First-principles data

- Ca5Ir3S12 in P-62m, no. 189, +1.6% uniaxial strain along [1-100]: MACE-MPA-0 (machine-learned potential) strain energy Es 0.701 meV atom⁻¹, uniaxial stress σ (positive in tension) 0.675 GPa